## scandium monosilicate (Sc₂SiO₅) (No. 141), neutral V_Sc defect, vs. pure elements, 32 atoms/cell
PBEsol results
energy of formation: 13.1 eV

## Co₃NiSiGe (No. 31), neutral V_Si defect, vs. pure elements, 24 atoms/cell
r²SCAN+rVV10 results
energy of formation: 2.7 eV

## Au₄In (No. 12), neutral In_Au defect, supercell size: 30 atoms, chemical potential limit: Au-rich
HSE06 results
remark: doubtful: it includes the strain energy of another functional's geometry
energy of formation: 0.5 eV

## SnGe9Si2 (Cm), neutral Ge vacancy (site 5 of 9), 36-atom cell, from the pure elements
LDA results
remark: doubtful: it includes the strain energy of another functional's geometry
energy of formation: 2.9 eV

## In₃Ga₄P₅As₂ (No. 8), neutral Ga_P defect (site 2 of 5), vs. pure elements, 42 atoms/cell
PBEsol results
remark: doubtful: it relaxed to a cell whose proportions differ from the given one's by over 8%
energy of formation: 2.0 eV

## Sc₃Te₄ (No. 65), neutral V_Sc defect (site 2 of 2), supercell size: 28 atoms, chemical potential limit: Sc-rich
MACE-MPA-0 (machine-learned potential) results
energy of formation: 1.6 eV

## ScRhAu₂ (No. 123), neutral Au_Sc defect, vs. pure elements, 32 atoms/cell
PBEsol results
energy of formation: 3.2 eV

## HgZnS2 (R3m), neutral Zn-on-Hg antisite, 28-atom cell, from the pure elements
PBEsol results
energy of formation: -1.4 eV

## Ca₃Mg₂Ag (No. 123), neutral V_Ca defect (13-fold site), vs. pure elements, 24 atoms/cell
optB88-vdW results
energy of formation: 1.0 eV

## Hf₃Se₂, neutral V_Se defect in a sheet, supercell size: 20 atoms, chemical potential limit: Hf-rich
WC results
remark: doubtful: it includes the strain energy of another functional's geometry
energy of formation: 1.5 eV

## Y3Si2 (P4/mbm), neutral Y vacancy (6-fold site), 30-atom cell, Y-rich
PBEsol results
energy of formation: 3.2 eV

## RbMgH₂F (No. 123), neutral Mgᵢ defect, vs. pure elements, 40 atoms/cell
r2SCAN results
energy of formation: 5.4 eV

## ScZrIrAg (No. 216), neutral V_Ag defect, vs. pure elements, 32 atoms/cell
MS-PBEl results
remark: doubtful: it includes the strain energy of another functional's geometry
energy of formation: 0.4 eV

## Hf₅ZnSb₃ (No. 193), neutral V_Hf defect (7-fold site), vs. pure elements, 36 atoms/cell
PET-MAD-S 1.6 (machine-learned potential) results
energy of formation: 1.7 eV

## Pt₅Se₉Te (No. 156), neutral V_Se defect (site 7 of 9), vs. pure elements, 45 atoms/cell
HSE06+D3(BJ) results
remark: doubtful: it includes the strain energy of another functional's geometry
energy of formation: 2.5 eV

## SnGe₈Si₃ (No. 6), neutral V_Ge defect (site 5 of 8), vs. pure elements, 24 atoms/cell
PBEsol results
remark: doubtful: a label or description may not fit the structure that was computed
energy of formation: 1.3 eV

## La₂PTe (No. 160), neutral Teᵢ defect, vs. pure elements, 28 atoms/cell
TM results
remark: doubtful: it includes the strain energy of another functional's geometry
energy of formation: 0.6 eV

## La4AsTe7 (P-4m2), neutral Te vacancy (site 3 of 5), 24-atom cell, from the pure elements
PBEsol results
remark: doubtful
energy of formation: 0.4 eV

## YAg₂Si₂ (No. 139), neutral Si_Ag defect, vs. pure elements, 25 atoms/cell
HSE06 results
remark: doubtful: it includes the strain energy of another functional's geometry
energy of formation: 1.5 eV

## Ti₄Nb₄Si₅Ge₃ (No. 6), neutral V_Ge defect (site 2 of 3), vs. pure elements, 32 atoms/cell
HSE06 results
remark: doubtful: it includes the strain energy of another functional's geometry
energy of formation: 2.5 eV

## Zr₆Al₂P (No. 157), neutral Zr_Al defect, vs. pure elements, 54 atoms/cell
r²SCAN+SOC results
remark: doubtful: it includes the strain energy of another functional's geometry
energy of formation: 1.7 eV

## Zr3TaWC5 (Cm), neutral Ta-on-Zr antisite (site 3 of 3), 30-atom cell, from the pure elements
vdW-DF-C09 results
remark: doubtful: it includes the strain energy of another functional's geometry
energy of formation: 0.5 eV

## Y₈Te (No. 189), neutral V_Y defect (13-fold site), supercell size: 27 atoms, chemical potential limit: Y-rich
r²SCAN+D3(BJ)-ATM+SOC results
remark: doubtful: it includes the strain energy of another functional's geometry
energy of formation: 2.4 eV

## Mn₂PtNi₅ (No. 55), neutral V_Pt defect, vs. pure elements, 32 atoms/cell
PBEsol results
energy of formation: 2.6 eV